Calculated properties

| formula | space group | functional | remark | result |
|---|---|---|---|---|
| ordered Sr0.5Ca0.5S3 | P-4 | r²SCAN | - | static relative permittivity 16.4 |
| ordered In0.8Ga0.2P | I-4 | GGA-PBEsol | doubtful | average electronic part of the relative permittivity 11.35; long-wavelength index of refraction (isotropic average) 3.369 |